Simulation summary

Formula & System & Theory & Remark & Barrier to pass through the sheet from its physisorption well on the upper side [eV] \\
\hline
one H2O molecule on free-standing monolayer h-BN with a ten-atom hole (two fused rings) whose 8 rim atoms each carry one H & the relaxed defect's two sides differ, and one is called the upper & HSE06-D3(BJ) on r2SCAN+rVV10 geometries & r2SCAN+rVV10 missed its lab check on the few such cases measured; the molecule can also react with the sheet; partly strain, at r2SCAN+rVV10's lattice constant & 0.126 \\